Simulation summary

Calculations on AgCu2Co [P-6m2] with RPBE yield a magnetic moment per atom of 0.43 μB/atom.

With DFT (PBE), we obtain for HoCoCd₂Ga₃ [P-4m2] a magnetic moment per atom of 0.53 μB/atom.